DFT results

LiAl2O3F (R-3m) | DFT-r2SCAN | volume 9.2 Å³/atom
BaMnSc2S5 (Cmcm) | DFT-r2SCAN | density 3.74 g/cm³ | energy above competing phases 35 meV/atom | cohesive energy 5.14 eV/atom
Mg3SbAs (P3m1, trigonal) | HSE06+D3 | net moment 0.00 μB/atom
CaC2 (P2/m) | DFT-r2SCAN | net moment 0.00 μB/atom
SrW2O6 (Pnma, orthorhombic) | DFT-r2SCAN | energy of formation -2.56 eV/atom
KBe4P3 (P-43m), (100) surface | DFT-r2SCAN | surface energy 0.54 J/m2
Ba3CS (I41/amd) | DFT-r2SCAN (remark: the magnetic order is undecided) | net moment 0.03 μB/atom
Cu2Ge3O8 (C2/m) | DFT-HSE06 | theoretical band gap 3.72 eV
CuInO (P3, trigonal) | PET-MAD, harmonic, on a structure that the potential relaxed and DFT didn't | lowest optical phonon at Γ (negative if imaginary) by a learned potential 19 cm⁻¹ | highest phonon at Γ without the LO shift by a learned potential 642 cm⁻¹ | lowest phonon among the waves that double the cell (negative if imaginary) by a learned potential 9 cm⁻¹ | most imaginary phonon (negative, or 0 if there is none) by a learned potential 0 cm⁻¹ | top of the phonon spectrum by a learned potential 642 cm⁻¹ | mean phonon frequency by a learned potential 241 cm⁻¹
Ag3ZrNbS5 (Pc, monoclinic) | r2SCAN+rVV10 | net moment 0.00 μB/atom
Pd13Te3 (Fd-3m) | DFT-r2SCAN | shear modulus 25 GPa | Young's modulus 71 GPa
Al2SiTe (I-42d), (211) surface | r2SCAN+rVV10 | surface energy 0.89 J/m2
TlBiTe2 (R-3m) | DFT-r2SCAN | energy of formation -0.36 eV/atom
Sr2Co2N3 (Pmmm, orthorhombic) | DFT-r2SCAN | density 5.32 g/cm³ | cohesive energy 4.35 eV/atom | states at Fermi level 0.277 per eV per atom
LiFeAlH6 (P312, trigonal) | DFT-r2SCAN | net moment 0.00 μB/atom
Cu3O4 (P2_1/c, monoclinic), double counting: following, bands: pbesol, kelvin: 600 | PBEsol+DMFT at 600 K | magnetic ions' share of the states at the poorer edge of the gap by DMFT, taken as 0 if there is no gap or a wide band sets it 0.00 %